DFT results

niobium disilicide (P6222, No. 180), Co diffusion via vacancies, substitutional on the Si site, paired with V_Si / PBEsol on r²SCAN geometries (remark: not checked against measurements) / vacancy–solute binding energy, positive for attraction 0.22 eV
amorphous InGaZnO_x (In/Ga/Zn molar ratio 2/3/1), H atom (neighbours In at 1.96 Å (which has 5 O), In at 2.02 Å (4 O); nearest O at 2.55 and 2.64 Å) at interstitial H (charge -1; as H on metal; nearest metals In at 2.0 Å, In at 2.0 Å, Ga at 2.6 Å, Zn at 3.2 Å and In at 3.3 Å) / DFT-r2SCAN (remark: such values missed their lab check, which had only other elements; a learned potential made the glass; usually not the lowest form at this charge) / ²H QCC (C_Q) 0.046 MHz / η_Q 0.13
layered hexagonal AlN co-doped with 16.7 cat% Zn and 16.7 cat% Si, held flat, ε_xx = ε_yy = +2% referred to the wurtzite phase's (0001) plane, one SQS realization, Al32Zn8Si8N48 / r²SCAN+rVV10 (remark: not checked against measurements) / relative energy with respect to the wurtzite film 382.0 meV per formula unit
elementary step TaI5* → TaI4* + I* on the Si termination of TaSi2(10-12) at 7.9 nm⁻² Cl precoverage, A = 1.53 nm² / RPBE//rev-vdW-DF2 (remark: the surface itself rearranges; the layer rearranges into a lower form than its reference; an adsorbed state may be short-lived; counts from the reactant's rearranged layer; the top may be too high, as its layer is in a higher form than the reactant's; may include a further rebuilding of the surface; only an estimate, as no saddle converged; the reactant is unbound in this method, so this means little) / activation energy from the adsorbed reactant 0.99 eV
gas-phase dissociative ionization e⁻ + SbMe2Ph → SbMePh⁺ + CH3 + 2 e⁻ / B2GP-PLYP-D3(BJ)//ωB97X-D3(BJ) (remark: not checked against measurements) / thermodynamic threshold energy at 0 K 9.39 eV
the aqueous equilibrium [Pt(OH)4(H2O)2] + C3H4O4 ⇌ [Pt(C3H2O4)(OH)2(H2O)2] + 2 H2O, ligand, in any protonation state: malonate / ωB97M-V/SMD//B3LYP-D4 with no outer waters (remark: not checked against measurements, and ωB97M-V/SMD's mean absolute error on binding constants is 9.3 log units) / log10 equilibrium constant (25 °C) 9.4 / standard Gibbs free energy of reaction at 25 °C -53.6 kJ/mol
solid Cr(C8H10O2)(CO)3 (C8H10O2 has SMILES COc1cccc(OC)c1), molecular solid, orthorhombic Pnma, 8 formula units per unit cell / r²SCAN+rVV10//rev-vdW-DF2 (remark: the same calculation in rev-vdW-DF2 missed its lab check on differences between like compounds; the volume may be wrong, to judge by measurements) / static energy of sublimation ΔE_sub, phonons and molecular vibrations excluded 134.0 kJ/mol / enthalpy change on sublimation at 298 K 128.1 kJ/mol
the reaction W(CO)5* → W(CO)4* + CO* on W(110) / rev-vdW-DF2 (remark: this method puts whole depositions too far uphill; a ligand is bound by another atom than usual) / energy of reaction with all species adsorbed separately -0.48 eV